Computed values

| compound | symmetry | system | measured | theory | result |
|---|---|---|---|---|---|
| FeGa2O4 | Imma | - | - | r2SCAN+U | volume 10.4 Å3/atom |
| CdZrF6 | Fm-3m | - | - | r²SCAN | formation enthalpy -3.44 eV atom⁻¹ |
| TiSnSb | Fddd | - | - | r²SCAN | calculated density 7.31 g/cm^3; E_compound − E_competing phases 49 meV per atom; E_coh per atom 3.83 eV atom⁻¹; electronic DOS g(E_F) 0.52 per eV per atom |
| NiAs-type BaO | - | - | BaO (Fm-3m): cohesive energy = 984 kJ/mol (heats of formation); BaO (cubic, Fm-3m): density = 5.992 g/cm³ (single crystal, 298 K) | r2SCAN+rVV10 | calculated density 6.30 g/cm^3; E_compound − E_competing phases 9 meV per atom; E_coh per atom 5.36 eV atom⁻¹ |
| Ta5GeB2 | I4/mcm | (114) surface | - | r²SCAN | E_surf 2.99 J m-2 |
| ZrSeS | P3m1 | - | - | r2SCAN+rVV10 | formation enthalpy -1.69 eV atom⁻¹ |
| Y3Ni2Zn9 | Immm | - | - | r²SCAN | computed band gap E_g 0.00 eV |
| scheelite-type BaWO4 | - | - | - | AFQMC on cohesion (against r2SCAN) | AFQMC correction to the cohesive energy 0.00 eV atom⁻¹ |